| Compound | Symmetry | Method | Remark | Result |
|---|---|---|---|---|
| AlPO2S2 | P1, #1 | r²SCAN | - | hole mass (harmonic mean over directions) 1.410 m_e |
| YTeBr | P4/nmm, #129 | r²SCAN | doubtful | hole mass (harmonic mean over directions) 0.410 m_e |
| RbSnP | P3m1, #156 | WC | - | hole mass (harmonic mean over directions) 0.363 m_e |
| Cd3In3P3SeS2 | Cm, #8 | SG4 | - | hole mass (harmonic mean over directions) 0.154 m_e; highest zone-centre vibration of the computed cell 344.6 cm⁻¹; energy of mixing from CdInPS and CdInPSe in the R3m structure -0.128 meV/atom |
| Sn4ZrS4Se6 | P3m1, #156 | MGGAC | - | hole mass (harmonic mean over directions) 0.466 m_e |
| Ge2BiSbSe5 | Cm, #8 | MGGAC | - | hole mass (harmonic mean over directions) 0.336 m_e |
| CsCu3Se2 | P-3m1 | GGA-PBEsol | - | hole mass (harmonic mean over directions) 0.546 m_e; shear modulus (Hill average) 9.48 GPa; Young's modulus (Hill average) 24.34 GPa; elastic constant C11 36.98 GPa; elastic constant C12 11.20 GPa |
| potassium trifluorostannate(II) (KSnF3) | P21/m, #11 | LDA | doubtful | hole mass (harmonic mean over directions) 2.694 m_e |
| SrYAgSe3 | Cmcm, #63 | r²SCAN | - | hole mass (harmonic mean over directions) 0.478 m_e |
| PbZn3Se2Te2 | Cm, #8 | GGA-PBEsol | - | hole mass (harmonic mean over directions) 0.572 m_e; highest zone-centre vibration of the computed cell 213.4 cm⁻¹ |
| GeSn2S3Se3 | R3 | LDA | doubtful | hole mass (harmonic mean over directions) 0.529 m_e |
| ZrSn3S5Se3 | R3m, #160 | mBJ | - | hole mass (harmonic mean over directions) 0.658 m_e |
| LaGaOSe2 | Aem2, #39 | r²SCAN | - | hole mass (harmonic mean over directions) 0.529 m_e |
| ordered MgScMo0.5W0.5O4 | C2/m, #12 | r²SCAN | not the ground state; doubtful | hole mass (harmonic mean over directions) 1.587 m_e |
| SrCdO2 | R-3m, #166 | GGA-PBEsol | doubtful | hole mass (harmonic mean over directions) 0.971 m_e |
| ZnBi2F8 | C2/m, #12 | GGA-PBEsol | - | hole mass (harmonic mean over directions) 1.525 m_e; shear modulus (Hill average) 25.68 GPa; Young's modulus (Hill average) 68.47 GPa; Poisson's ratio (Hill average) 0.333; longitudinal speed of sound in a polycrystal 3.924 km/s |